Simulation summary

When CuBaAs in P6_3/mmc, hexagonal is calculated with r2SCAN+rVV10, the shear modulus is 39.1 GPa, the Young's modulus is 96.5 GPa, the Poisson ratio is 0.23, the density is 6.18 g/cm³, the hydrostatic bulk modulus is 59.9 GPa and the universal anisotropy index is 0.08. We ran DFT (r2SCAN) on BeTa2 in I4/mcm, tetragonal and found that its shear modulus is 129 GPa, its Young's modulus is 317 GPa, its Poisson ratio is 0.23, its density is 13.9 g/cm³, its hydrostatic bulk modulus is 197 GPa and its universal anisotropy index is 0.15. When Ni6InBi in P4/mmm is calculated with DFT (r2SCAN), the shear modulus is 71.4 GPa, the Young's modulus is 188 GPa, the Poisson ratio is 0.31, the density is 10.7 g/cm³, the hydrostatic bulk modulus is 168 GPa and the universal anisotropy index is 0.38. When MoWTa4 in P4/mmm, tetragonal is calculated with DFT (r2SCAN), the shear modulus is 58.7 GPa, the Young's modulus is 162 GPa, the Poisson ratio is 0.38, the density is 16.2 g/cm³, the hydrostatic bulk modulus is 228 GPa and the universal anisotropy index is 0.56. We ran DFT (r2SCAN) on In6RhCa2 in P-3m1, trigonal and found that its shear modulus is 16.3 GPa, its Young's modulus is 44.7 GPa, its Poisson ratio is 0.37, its density is 6.58 g/cm³, its hydrostatic bulk modulus is 57.2 GPa and its universal anisotropy index is 0.82. When InNi2Ti2 in P4_2/mnm, tetragonal is calculated with DFT (r2SCAN), the shear modulus is 63.6 GPa, the Young's modulus is 167 GPa, the Poisson ratio is 0.31, the density is 7.40 g/cm³, the hydrostatic bulk modulus is 150 GPa and the universal anisotropy index is 0.07. When Zn3PdNi2Zr3 in P-62m, hexagonal is calculated with DFT (r2SCAN), the shear modulus is 50.3 GPa, the Young's modulus is 135 GPa, the Poisson ratio is 0.34, the density is 7.99 g/cm³, the hydrostatic bulk modulus is 142 GPa and the universal anisotropy index is 0.62. We ran DFT (r2SCAN) on Ag4F3 in Amm2, orthorhombic and found that its shear modulus is 13.6 GPa, its Young's modulus is 38.3 GPa, its Poisson ratio is 0.41, its density is 7.98 g/cm³, its hydrostatic bulk modulus is 68.0 GPa and its universal anisotropy index is 1.4.